{"formula": "PbMg5Se6", "sg": "C2/m", "xc": "HSE03", "electron effective mass [electron masses]": 0.39}
{"formula": "RbFeSe2", "sg": "C2/c", "xc": "r2SCAN+rVV10", "magnetic moment [μB per atom]": 0.00}